First-principles data

| compound | space group | case | method | remark | result |
|---|---|---|---|---|---|
| ZrN | No. 225 | $\mathrm{Na_{i}}$ diffusion | PBEsol on r²SCAN geometries | not checked against measurements | E$_m$ (3D) 1.28 eV; solution energy at the highest saddle point, relative to bulk Na 10.16 eV |
| the reaction HF* + O* → OH* + F* on Al-terminated θ-CuAl2(001) | - | - | harmonic transition-state theory on RPBE//rev-vdW-DF2 | - | log10 k$_b$ (s⁻¹ per site, unit coverages) at 300 °C 0.9 |
| unsupported ($\bar{1}$11) nanosheet comprising 5 cationic layers of m-ZrO$_2$ (P21/c) | - | under +1.5% biaxial strain, clean surfaces | one-shot HSE06 on r²SCAN+rVV10 orbitals and geometries | not checked against measurements | surface energy γ (mean of both faces, relative to the equally strained crystal) 1.1 J m-2; total energy referenced to the zero-strain bulk monoclinic phase (space group P21/c) 335.8 meV per cation; ΔE$_{bulk}$ of the parent crystal at the same strain vs. the strain-free m-phase (P21/c) 18.5 meV per cation |
| clean W(110) surface | - | surface W atom (bonded to 10 W, and to N of the adsorbate; level with the adsorbate-free surface's top heavy atom) beside reacted NF3 (split into N (on W) and 3 × F (on W)), adsorbate coverage of 0.88 per nm² | RPBE ΔSCF on r²SCAN+rVV10 geometries | its lab check passed, but had no case like this; other products may be lower | tungsten 4f7/2 electron binding energy below the Fermi level after calibration against a single experimental peak 31.30 eV; W 4f7/2 binding energy shift relative to the substrate peak -0.09 eV |
| SiHBr$_3$ on the Si-terminated (021) facet of TiSi$_2$ in the C49 structure (axis convention a < c < b) | - | - | optB88-vdW//rev-vdW-DF2 | the same calculation in rev-vdW-DF2 missed its lab check on binding energies | Gibbs adsorption energy within the harmonic approximation at 200 °C and 10 Pa 0.75 eV; Gibbs adsorption energy within the harmonic approximation at 300 °C and 10 Pa 1.00 eV; Gibbs adsorption energy within the harmonic approximation at 400 °C and 10 Pa 1.25 eV |
| (101) face of α-cristobalite (SiO$_2$) bearing 4.9 single silanols (≡Si–OH) per square nanometre | - | reaction O-H* + TiBr4 → O-TiBr3* + HBr (first ligand exchange), computational cell spanning 1.63 nm^2 | r²SCAN+rVV10 | - | E$_{HOMO}$ − E$_{vac}$ of the slab before the reaction step -8.31 eV; vacuum-referenced LUMO level of the slab prior to the reaction -1.59 eV; E$_{HOMO}$ − E$_{vac}$ of the slab after the reaction step with any gaseous product removed -7.87 eV; slab LUMO energy relative to vacuum after the reaction step (any gaseous product removed) -4.34 eV |
| otherwise H-saturated Si(110) | - | reaction GeH3C4H9(g) → GeH2C4H9* + H* (dissociative adsorption) at two bonded surface atoms (bare Si and bare Si), 1.25 nm² simulation cell | rev-vdW-DF2//r²SCAN+rVV10 | r2SCAN+rVV10 missed its lab check on barriers | E$_a$ from the adsorbed state 0.43 eV; transition-state energy relative to the separated reactants -0.22 eV; overall activation energy, largest rise from any state to a later one 0.43 eV |
| gaseous WOCl4(OH2) | - | name: aquatetrachlorooxotungsten | binary-encounter-Bethe (BEB) theory on Hartree-Fock orbitals with an ωB97M-V threshold | not checked against measurements; Hartree-Fock's electronic state may differ from DFT's | total cross section for ionization by electron impact at 12 eV 0.126 Å²; total cross section for ionization by electron impact at 15 eV 1.57 Å²; total cross section for ionization by electron impact at 20 eV 5.69 Å²; total cross section for ionization by electron impact at 30 eV 11.8 Å²; total cross section for ionization by electron impact at 50 eV 17.2 Å²; total cross section for ionization by electron impact at 70 eV 18.5 Å² |
| Zn-Zr co-doped wurtzite AlN with 16.7% Zn and 16.7% Zr on the cation sites | - | (0001) growth plane, 0% biaxial strain, one quasi-random Al$_{32}$Zn$_8$Zr$_8$N$_{48}$ simulation cell, free of domain walls | LDA | not checked against measurements | stiffness coefficient C11 311 GPa; stiffness coefficient C12 149 GPa; stiffness coefficient C13 131 GPa; stiffness coefficient C33 253 GPa; stiffness coefficient C44 89 GPa |
| amorphous oxide of Ga and Zn in the atomic ratio 1:1 | - | Zn atom (neighbours O at 1.97, 1.99, 1.99 and 2.04 Å; nearest metal Ga at 2.77 Å; 5.29 Å from the defect) at an O vacancy (charge +1; the missing O was bonded to 2 Ga and 1 Zn; nearest metals Ga at 1.5 Å, Ga at 2.0 Å, Zn at 2.1 Å, Ga at 3.3 Å and Ga at 3.4 Å) | HSE06 on r²SCAN geometries | a learned potential made the glass; this form is never the stable one in HSE06 | atomic s spin population ρ$_s$ in the PAW sphere 0.002 electrons; on-site p spin magnetisation within the PAW radius 0.002 electrons; n$_d$↑ − n$_d$↓ in the atom's PAW sphere 0.001 electrons |
| zinc-blende GaP | - | $\mathrm{Zr_{Ga}}$ defect, charge +1, defect conc. 1E20 cm-3, w/o free-carrier scattering | r²SCAN + T-matrix and Boltzmann transport | this method missed its lab check on dopants that give free carriers; the defect's scattering is probably a little low | lattice contribution to the thermal conductivity at 200 K 55.0 W/m-K; lattice contribution to the thermal conductivity at 400 K 30.4 W/m-K; lattice contribution to the thermal conductivity at 600 K 21.8 W/m-K |
| ionizing electron–Co(CO)(NO)(N$_2$) collision producing Co(CO)(NO) + N$_2$⁺ + 2e in the gas phase | - | - | PBE0-D3(BJ)//ωB97X-D3(BJ) | not checked against measurements | thermochemical threshold E$_{th}$(0 K) 16.38 eV |